Calculated properties

At the r2SCAN with spin–orbit coupling level, SrPd2Sb2 (P4/nmm) (r2SCAN structure) shows a ballistic conductance per area (across the (001) plane) of 0.221 ×10¹⁵ S/m², a ballistic conductance per area (across the (100) plane) of 0.436 ×10¹⁵ S/m², a ballistic conductance per area (across the (110) plane) of 0.446 ×10¹⁵ S/m², a ballistic conductance per area (across the (101) plane) of 0.416 ×10¹⁵ S/m² and a ballistic conductance per area (across the (111) plane) of 0.432 ×10¹⁵ S/m².

According to r2SCAN on HSE06 geometries, interstitial N in wurtzite GaN (P63mc) (charge 0, spin 1/2, about Cs symmetry, nucleus: Ga with 4 N at 1.89 to 1.94 Å, 2.63 Å from the atom with the most spin, mean of 2 alike) (remark: the isotropic part lacks core polarization; in a test radical the isotropic part was over 25% off the all-electron value) has an isotropic ⁶⁹Ga hyperfine coupling a of 211 MHz and an axial ⁶⁹Ga hyperfine coupling b (A∥ = a + 2b) of 21.9 MHz.

At the HSE06+rVV10 on r2SCAN+rVV10 geometries level, one yttrium atom on free-standing monolayer 1H-MoSe₂ with one molybdenum vacancy (remark: not checked against measurements; leaving the opening costs more) shows a barrier to pass through the sheet from its deepest site of 4.31 eV.

According to HSE06-D3(BJ)//r2SCAN+rVV10, the reaction O-H* + O-Zr(C5H5)(NMe2)2* → (O)2Zr(C5H5)(NMe2)* + HNMe2 (later ligand exchange; following O-H* + ZrCp(NMe2)3 → O-Zr(C5H5)(NMe2)2* + HNMe2; the grafted Zr is bonded to one O of the surface) on amorphous SiO2 with 4.1 OH per nm² (1.45 nm² cell) (remark: not checked against measurements; one patch of a glass that a learned potential made) has a reaction energy (to the separated products) of 0.14 eV, a reaction energy (to the adsorbed products, before desorption) of -0.38 eV and a desorption energy of the gaseous product of 0.52 eV.

According to r2SCAN+rVV10, a C atom (in CHF2; bonded to H and 2 F, and to Si of the surface) of reacted CF2 (turned into CHF2 (with H from the slab, on Si)) on H-terminated Si(100)-(2×1) (one H per dimer atom) (coverage 0.85 per nm²) (remark: other products may be lower) has a bond length C-H of 1.10 Å, a bond length C-F of 1.38 Å, a bond length C-Si (to the surface) of 1.93 Å and a height above the adsorbate-free surface's top heavy atom of 1.7 Å.

At the PBE0-D3(BJ) level, the gas-phase reaction Ge(OEt)4 → Ge(OH)(OEt)3 + C2H4 (remark: not checked against measurements) shows a reaction enthalpy at 298 K of 68.7 kJ/mol and a reaction entropy at 298 K and 1 bar of 184 J/(mol K).

According to r2SCAN+rVV10, the band of the bend of NH bonded to two Si (the lower in wavenumber of 2 such; 2 modes per cell) at the reacting site before the step N-H* + MoCl5 → N-MoCl4* + HCl on β-Si3N4(0001) with 6.0 NH2 and 6.0 NH per nm² (1.5 nm² cell) (remark: such values missed their lab check in r2SCAN+rVV10) has a harmonic wavenumber (intensity-weighted mean) of 778 cm-1.

At the transition-state theory with Eckart tunneling on r2SCAN-D4//ωB97X-D3(BJ) level, the abstraction reaction NbF₅ + H → NbF₄ + HF in the gas phase (remark: not checked against measurements) shows a log10 of the rate constant in cm³ molecule⁻¹ s⁻¹ (100 °C, high-pressure limit) of -16.4, a log10 of the rate constant in cm³ molecule⁻¹ s⁻¹ (200 °C, high-pressure limit) of -15.1, a log10 of the rate constant in cm³ molecule⁻¹ s⁻¹ (300 °C, high-pressure limit) of -14.3 and a log10 of the rate constant in cm³ molecule⁻¹ s⁻¹ (400 °C, high-pressure limit) of -13.7.

According to r2SCAN+rVV10, wurtzite-type AlN with yttrium on 16.7% of the cation sites, segregated to every second (0001) plane (stress-free, Al40Y8N48 cell) has a mean Bader charge of Al of 2.49 e, a mean Bader charge of Y of 1.95 e and a mean Bader charge of N of -2.40 e.

At the transition-state theory on rev-vdW-DF2//r2SCAN+rVV10 level, tricarbonyl(trimethylenemethane)ruthenium adsorbed on a full inhibitor layer of iodoethane (bound by EtI → C2H4* + I* + ½ H2; 2.5 per nm²) on bare Ru(0001) slab (1.57 nm² cell) (remark: not checked against measurements; with estimated vibrations) shows a log10 of the rate constant of molecular desorption in s⁻¹ (150 °C) of 12.4.

According to a collision-limit estimate on ωB97M-V//PBE0-D3(BJ), the gas-phase reaction MnCl2 → MnCl + Cl (remark: not checked against measurements) has a log10 of an upper bound on the high-pressure rate constant in s⁻¹ (200 °C) of -32.7, a log10 of an upper bound on the high-pressure rate constant in s⁻¹ (300 °C) of -24.1 and a log10 of an upper bound on the high-pressure rate constant in s⁻¹ (400 °C) of -18.0.

At the r2SCAN+rVV10 level, t-phase ZrO₂ (P42/nmc) with 3.12% Co (cation-site basis) and 1.56% compensating O vacancies (O-site basis) (stress-free, one quasi-random Zr31CoO63 cell) shows an effective coordination number of Co of 4.4, a mean bond length of Co of 2.055 Å, an effective coordination number of Zr of 6.7, a mean bond length of Zr of 2.155 Å, an effective coordination number of O of 3.4 and a mean bond length of O of 2.153 Å.

According to ωB97X-D3(BJ), the transition state of the gas-phase reaction HfCp2Cl2 + Si(NH2)4 → Hf(NHSi(NH2)3)CpCl2 + CpH (singlet path; second reactant: a molecular model of an amino group; surface modeled: silicon nitride) (remark: another of the model's groups binds in the highest saddle, which may lie too low) has a Hf-C distance (breaking bond) of 2.94 Å, a Hf-C Mayer bond order (breaking bond) of 0.55, a H-N distance (breaking bond) of 1.40 Å, a H-N Mayer bond order (breaking bond) of 0.32, a Hf-N distance (forming bond) of 2.20 Å and a Hf-N Mayer bond order (forming bond) of 0.71.

According to binary-encounter-Bethe (BEB) theory on Hartree-Fock orbitals with an ωB97M-V threshold, gaseous GaH2(NiPr2) (name: (diisopropylamido)dihydridogallium) (remark: not checked against measurements) has a total electron-impact ionization cross section at 50 eV of 20.2 Å², a total electron-impact ionization cross section at 70 eV of 21.6 Å², a total electron-impact ionization cross section at 100 eV of 21.1 Å², a total electron-impact ionization cross section at 200 eV of 16.9 Å², a total electron-impact ionization cross section at 500 eV of 10.1 Å² and a total electron-impact ionization cross section at 1000 eV of 6.21 Å².

According to optB88-vdW//r2SCAN+rVV10, the reaction [C4H9O3P]H* + MoCl5 → [C4H9O3P]MoCl4* + HCl at a full inhibitor layer of butylphosphonic acid (bound by BuPO3H2 + OH* → PC4H10O3* + H2O; 4.7 per nm²) on amorphous Ta2O5 with 4.7 OH per nm² (1.27 nm² cell) (remark: not checked against measurements; one patch of a glass that a learned potential made; the slab has a lower form) has a reaction energy (from the separated reactants to the separated products) of 1.17 eV.

According to r2SCAN+rVV10, monoclinic (P21/c) Hf0.5Zr0.5O2 with Gd on 12.5% of the cation sites and compensating vacancies on 3.12% of the O sites (clamped to the polar phase's (001) plane at +2% biaxial strain, in its own lowest orientation, one quasi-random Hf14Zr14Gd4O62 cell) has an effective coordination number of Gd of 6.6, a mean bond length of Gd of 2.307 Å, an effective coordination number of Hf of 6.4, a mean bond length of Hf of 2.120 Å, an effective coordination number of Zr of 6.5 and a mean bond length of Zr of 2.137 Å.

At the HSE06 on r2SCAN geometries level, an O atom (bonded to 2 Ga and 1 Zn; 2.50 Å from the defect) at an O vacancy holding one H (charge -1; as H on metal; the missing O was bonded to 2 In, 1 Ga and 1 Zn; nearest metals In at 2.0 Å, In at 2.2 Å, Ga at 2.2 Å, Zn at 2.3 Å and Ga at 3.5 Å) in amorphous In-Ga-Zn oxide (In:Ga:Zn = 1:3:2) (remark: such values missed their lab check; a learned potential made the glass; metals trap two of the electrons, and in HSE06 such forms are almost never as stable as charge +1; the sign means little, as η is near 1) shows a quadrupole coupling C_Q of ¹⁷O of 3.25 MHz.

According to r²SCAN, a Si dangling bond (backed by three Si) near the interface of Al2O3 on Si(001) (0.9 Å into the Si from interface 1, the upper (001) face of Si against Al2O3, total charge 0, reaction: Si-H + HF → Si-F + H2) (remark: one path at one site in one model; the bonds that change differ from those named; only H's modes are counted; not checked against measurements) has a zero-point correction to the forward barrier (with hydrogen) of -0.074 eV, a zero-point correction to the forward barrier (with deuterium) of -0.053 eV, a zero-point correction to the reverse barrier (with hydrogen) of -0.029 eV, a zero-point correction to the reverse barrier (with deuterium) of -0.020 eV, a zero-point correction to the reaction energy (with hydrogen) of -0.045 eV and a zero-point correction to the reaction energy (with deuterium) of -0.032 eV.

According to HSE06 (relaxed in HSE06) + transition-state theory with r2SCAN prefactors, hydrogen interstitial defect in amorphous In-Ga-Zn oxide of metal composition In:Ga:Zn = 2:2:1 (mean over sites) (remark: a learned potential made the glass; not checked against measurements) has a log10 of the lowest-barrier hop's rate per second (charge +1, the proton moves to another O, at 100 °C) of 5.1, a log10 of the lowest-barrier hop's rate per second (charge +1, the proton moves to another O, at 250 °C) of 7.2 and a log10 of the lowest-barrier hop's rate per second (charge +1, the proton moves to another O, at 400 °C) of 8.6.

At the optB88-vdW//r2SCAN+rVV10 level, the reaction TaCl5 → TaCl4* + Cl* at a full inhibitor layer of aniline (bound by aniline → C6H6N* + ½ H2; 5.4 per nm²) on bare Cu(111) slab (1.48 nm² cell) (remark: not checked against measurements; a surface atom is drawn up, over an unknown barrier; from a constrained structure, not a true saddle; its electronic state is in doubt) shows a transition-state energy (relative to the separated reactants) of 1.87 eV, an activation barrier (from the adsorbed state) of 2.40 eV and a shift of the transition-state energy by the inhibitor (inhibited less uninhibited surface, each at its best site) of 2.64 eV.

At the r2SCAN+rVV10 level, indium-doped zinc blende Al₀.₇₅Sc₀.₂₅N, 8.33 at.% on the cation sublattice (stress-free, one quasi-random Al32Sc12In4N48 cell) (remark: not checked against measurements) shows an energy relative to the wurtzite phase of 91.4 meV per formula unit.

At the HSE06 on r2SCAN geometries level, a Ga atom (bonded to 5 O and 1 H; to 6 O without the defect; 1.99 Å from the defect) at an O vacancy holding one H (charge +1; as H on metal; the missing O was bonded to 3 Ga; nearest metals Ga at 1.8 Å, Ga at 2.0 Å, Ga at 2.1 Å, Ga at 2.8 Å and Ga at 3.4 Å) in amorphous indium gallium zinc oxide with an atomic ratio of In:Ga:Zn = 1:4:1 (remark: such values missed their lab check; a learned potential made the glass) shows a quadrupole coupling C_Q of ⁷¹Ga of 17.0 MHz.

At the r2SCAN with spin–orbit coupling level, Cd₂SrGe₂ (I4/mmm) (r2SCAN structure) shows a mean Fermi velocity of 6.34 ×10⁵ m/s.

At the ωB97M-V//ωB97X-D3(BJ) level, the gas-phase dissociation BMe2(NEt2)⁺ → BMe(NEt2)⁺ + CH3 (remark: not checked against measurements) shows a dissociation energy at 0 K of 1.49 eV.

At the rev-vdW-DF2 level, Al(N(CH₃)₂)* + H* → Al* + HN(CH₃)₂* on Al/Ir-terminated IrAl(110) (remark: this method missed its lab check; the saddle has no imaginary mode on a rigid slab; the saddle is only one stage's, and another may be higher; DFT didn't follow the whole path) shows an activation barrier from the separately adsorbed reactants of 1.24 eV.

According to GGA-PBEsol, Be/Ti co-substituted wurtzite AlN with cation-site fractions of 16.7% Be and 16.7% Ti (stress-free, one quasi-random Al32Be8Ti8N48 cell, single domain) (remark: not checked against measurements) has a piezoelectric constant e33 of 2.51 C/m², a piezoelectric constant e31 of -0.55 C/m², a piezoelectric constant e15 of -0.15 C/m² and a piezoelectric constant e31,f of a clamped film of -1.85 C/m².

At the LAK on r2SCAN geometries level, a Ga atom (bonded to 4 O; 3.54 Å from the defect) at interstitial H (charge +1; as a hydroxyl; nearest metals Ga at 2.4 Å, Ga at 2.5 Å, Ga at 2.5 Å, Zn at 2.6 Å and Zn at 2.7 Å) in amorphous Ga-Zn oxide (Ga:Zn = 1:1) (remark: such values missed their lab check; a learned potential made the glass) shows a quadrupole coupling C_Q of ⁷¹Ga of -11.2 MHz.

According to HSE06-D3(BJ)//r2SCAN+rVV10, the reaction N-H* + MoCl5 → N-MoCl4* + HCl on amorphous Si₂N₂O substrate exposing 1.7 NH₂, 3.4 OH and 3.4 NH sites per square nanometer (1.18 nm² cell) (remark: r2SCAN+rVV10 missed its lab check on barriers; includes a surface proton's move; its edge-sharing tetrahedra may be unusually reactive; one patch of a glass that a learned potential made; the slab has a lower form) has an activation barrier (from the adsorbed state) of 1.01 eV.

At the r2SCAN ΔSCF on r2SCAN+rVV10 geometries level, a surface Ga atom (bonded to 3 As, and to N of the adsorbate; 0.1 Å below the adsorbate-free surface's top heavy atom) beside the adsorbed product of the step SiMe3(NMe2) → SiMe3* + NMe2* on bare GaAs(110) (coverage 0.74 per nm²) (remark: its lab check passed, but had no case like this; the product may have lower forms) shows a core-level Ga 2p3/2 binding-energy shift (relative to the substrate's own line) of -0.33 eV, an initial-state part of the Ga 2p3/2 shift (relative to the substrate's own line) of -0.68 eV and a final-state (screening) part of the Ga 2p3/2 shift (relative to the substrate's own line) of 0.35 eV.

At the r2SCAN+rVV10 level, Hf(NO3)4 adsorbed on TiN(111), with a full layer of O in the places of the next N, and H on one O in three (0.93 nm² cell) (remark: includes a rearrangement of the surface) shows a change in the cell's dipole moment on adsorption (positive if its positive end points outward) of -0.97 e Å, a change in work function on adsorption of 1.88 eV, a zero-point correction to the adsorption energy of 0.00 eV and a harmonic entropy of adsorption (250 °C, 1 bar) of -238 J/(mol K).

According to PBEsol ΔSCF on HSE06 geometries, a Si atom (bonded to 4 O at 1.53 to 1.69 Å; 1.5 Å from the defect's centre; 4.0 Å into the amorphous SiO2 from the interface) at an O dangling bond (backed by one Si) (charge -1; 5.5 Å into the amorphous SiO2 from the interface) in a stack of SiO₂/Si₀.₇₅Ge₀.₂₅(001) stack with the Si₀.₇₅Ge₀.₂₅ coherently strained to silicon (remark: atoms' shifts narrowly missed their lab check; one small model of the interface; the alloy is an ordered stand-in; the frozen core made Si's shifts 12% too large in test molecules) has a core-level Si 2p binding-energy shift (relative to the same atom without the defect) of -2.60 eV, an initial-state part of the Si 2p shift (relative to the same atom without the defect) of -2.50 eV and a final-state (screening) part of the Si 2p shift (relative to the same atom without the defect) of -0.10 eV.

At the CCSD(T)//PBE0-D3(BJ) level, the gas-phase reaction SiH2(NEt2)2 → Si(NEt2)2 + H2 shows a reaction enthalpy at 298 K of 137.2 kJ/mol.